Simulation summary

Q: What does MS2 give for NbReSeTe3 in P3m1 (remark: doubtful: a missing or small moment may come from starting with too little spin, or none)?
A: The net magnetic moment μ is 0.00 μB per atom.

Task: estimate the PBEsol result for ZnHfO3 in Pnma (remark: doubtful: two programs disagree under PBEsol; without LO-TO splitting).
Answer: ω_max(Γ) 737 cm-1

Task: estimate the HSE06+D3(BJ) result for Hf2Zr2S3Se5 in P3m1.
Answer: average electron effective mass 0.47 m_e

Q: What does GAM give for barium pernitride (BaN2) in I4/mmm?
A: The DOS within ~0.2 eV of E_F is 0.632 states/eV per atom, the average Fermi velocity is 4.827 10⁵ m/s, the direction-averaged Drude plasma frequency is 4.691 eV, the free-carrier plasma energy in the ab plane is 3.917 eV, the ω_p ∥ c is 5.944 eV and the product of resistivity and electron mean free path, averaged over directions is 11.94 10⁻¹⁶ Ω m².

Task: estimate the rVV10 result for Sn3TeSe8 in R-3m.
Answer: ΔH_f -0.21 eV/atom

Q: What does PBEsol give for SrGaSb in P3m1 (remark: doubtful)?
A: The ε_∞ (isotropic average) is 24.05, the average lattice thermal conductivity at room temperature is 5.802 W/mK, the κ_ph(300 K) perpendicular to the c axis is 6.364 W/mK, the phonon thermal conductivity along the c-axis at room temperature is 4.678 W/mK, the lattice thermal conductivity (κ_xx + κ_yy + κ_zz)/3 at room temperature with one isotope per element is 5.834 W/mK and the direction-averaged n(0) is 4.904.

Q: What does LDA give for NbNi2Si2 in P4/mbm (remark: doubtful: it includes the strain energy of another functional's geometry)?
A: The ΔH_f is -0.56 eV/atom.

Q: What does evGW@r2SCAN give for ZnSn3O4 in Pmm2?
A: The calculated smallest direct gap is 2.732 eV.

Task: estimate the r2SCAN result for Hg2Cd3S4Se in R3m (+1% biaxial strain in the (0001) plane).
Answer: lattice parameter a 4.251 Å, unit cell dimension c 50.99 Å, theoretical density 5.905 g cm⁻³, mean nearest-neighbour distance 2.573 Å, shortest Hg–neighbor distance in the first coordination shell 2.565 Å and maximum first-shell Hg–neighbour separation r_max 2.644 Å

Q: What does PBEsol give for ZrGaAl2 in I4/mmm (remark: without LO-TO splitting)?
A: The ω_max(Γ) is 305 cm-1.

Q: What does WC give for ordered Ge0.5Si0.5O2 in Cmmm (+1.6% biaxial strain in the (010) plane)?
A: The volume is 8.9 A^3/atom.

Task: estimate the r2SCAN result for TiAl3-type Pd3In (+2% biaxial strain in the (110) plane, other dimensions held) (remark: without LO-TO splitting).
Answer: ω_max(Γ) 178 cm-1